According to DFT-PBE, RbMgP (space group P4/nmm) has a crystallographic density D_x of 2.85 g/cm3, an energy relative to the most stable decomposition products of -125 meV/atom and a cohesive energy per atom of 2.55 eV per atom. According to DFT-PBE, Ag₂Bi₆Te₅S₅ (space group Pm) has an atomic volume of 31.9 Å³ per atom. At the DFT-r2SCAN level, DyRhPt₆ (space group Fm3̄m) (remark: 4f moments left out) shows a net magnetization of 0.00 μ_B/atom. At the r2SCAN+rVV10 level, Ni₃Be₂Sb₂ (space group R3̄m) shows a net magnetization of 0.00 μ_B/atom. According to DFT-PBE, KMnSb (space group P4/nmm) has a net magnetization of 0.00 μ_B/atom. At the r2SCAN+rVV10 level, RbTlHg₂Br₆ (space group P2₁/m) shows an enthalpy of formation of -0.92 eV per atom. According to DFT-PBE, MgRh₄SbAs₂ (space group P4/mmm) has a crystallographic density D_x of 8.26 g/cm3, an energy relative to the most stable decomposition products of 102 meV/atom, a cohesive energy per atom of 4.57 eV per atom and a N(E_F) of 0.42 per eV per atom. At the optB86b-vdW level, Au₂IBr (space group R3) shows a calculated direct band gap of 2.11 eV.